Computed values

Compound	Space group	Case	Theory	Remark	Result
N_Te + N_Te defect pair, side by side in one Te plane, in free-standing 1L 2H-MoTe2	-	-	dielectric-dependent range-separated hybrid r2SCAN	the defect holds the carrier little better than the perfect sheet does; a charge is only barely stable; such values missed their lab check	ε(1-/2-) − E_v 1.78 eV; E_c − ε(1-/2-) 0.13 eV; defect level ε(-1/-2) with respect to the vacuum level -3.62 eV
C	Fd-3m, cubic	Sn–Al defect pair (Sn_C–Al_C), in its lowest form at each charge	HSE06	the pair may not be bound	ε(0/1-) − E_v 3.57 eV; pressure coefficient of the (0/-1) charge transition level with respect to the valence band edge 6 meV/GPa; pressure coefficient of the energy separation from the (0/-1) level up to the CBM 0 meV/GPa
one extra Rh atom in phosphosilicate glass whose P:Si atomic ratio is 1:8	-	mean over cells' lowest sites	HSE06 on r2SCAN geometries	not checked against measurements; the glass is a bond-switching model; inside a band	ε(3+/2+) − E_v -0.40 eV
Pb2ZrTiO6	R3m	Re on Zr's site	G0W0@r2SCAN + r2SCAN relaxation energies	spin-orbit coupling matters here, and is left out; less sure for a partly filled d or f shell; a charge may not be stable; the host's gap is unsure; not converged with the cell's size; not checked against measurements	ε(3+/2+) − E_v 2.02 eV; ε(2-/3-) − E_v 3.51 eV
wurtzite AlN	-	H–Hf defect pair (H_i–Hf_Al), in its lowest form at each charge	HSE06	not checked against measurements	ε(0/1-) − E_v 5.43 eV; pressure coefficient of the (0/-1) charge transition level with respect to the valence band edge 14 meV/GPa; pressure coefficient of the energy separation from the (0/-1) level up to the CBM 29 meV/GPa
AlGa3P4	P-43m, cubic	Ir incorporated on the Al sublattice (Ir_Al), an ordered alloy	DD-RSH-CAM	spin-orbit coupling matters here, and is left out; less sure for a partly filled d or f shell; a charge may not be stable	ε(1-/2-) − E_v 2.21 eV; E_c − ε(1-/2-) 0.16 eV
rutile F2Mg	P42/mnm, tetragonal	Mn incorporated on the Mg sublattice (Mn_Mg)	HSE06	less sure for a partly filled d or f shell; the host's gap may be too narrow; this method missed its lab check	ε(2+/1+) − E_v 1.32 eV; E_c − ε(2+/1+) 8.14 eV; ε(1+/0) − E_v 3.51 eV; E_c − ε(1+/0) 5.96 eV
O at an interstitial site in amorphous In-Ga oxide (In:Ga = 2:1 at. ratio)	-	at a site where it rests at charge 0 as a peroxide ion, with O bonded to In at 2.18 Å, In at 2.23 Å, In at 2.26 Å, and O bonded to In at 2.17 Å, In at 2.43 Å, In at 2.56 Å	r²SCAN	a learned potential made the glass; not checked against measurements, and a related check on crystals missed; one site in one model	ε(0/2-) − E_v 0.74 eV
β-N4Si3	-	C–C defect pair (C_Si–C_Si), in its lowest form at each charge	DD-r2SCAN	the pair may not be bound; its two charges lie on unlike sites or axes; not checked against measurements	ε(0/2-) − E_v 3.76 eV; pressure coefficient of the (0/-2) charge transition level with respect to the valence band edge 7 meV/GPa; pressure coefficient of the energy separation from the (0/-2) level up to the CBM 7 meV/GPa
diamond cubic Si	Fd-3m	Pt on Si's site next to interstitial Na, in its lowest form at each charge	r²SCAN	the spin is unsure	ε(0/1-) − E_v 0.71 eV; pressure coefficient of the (0/-1) charge transition level with respect to the valence band edge -3 meV/GPa; pressure coefficient of the energy separation from the (0/-1) level up to the CBM -14 meV/GPa
an extra Mg atom in borosilicate glass with four B to 15 Si	-	mean over cells' lowest sites	DD-PBE0 on r2SCAN geometries	not checked against measurements; the glass is a bond-switching model	ε(2+/0) − E_v 6.43 eV
rhombohedral Sb2Te3	R-3m	interstitial H	HSE06	an unsure finite-size correction; a lower state may be missing; spin-orbit coupling matters here, and is left out; this method missed its lab check	ε(1+/1-) − E_v 0.13 eV